crystal, functional, "radius of the largest empty sphere, measured to the nearest atom center [angstrom]"
symmetrical Σ83 tilt boundary in f.c.c. silver with boundary plane (735) and misorientation axis [112̄], r2SCAN meta-GGA, 2.32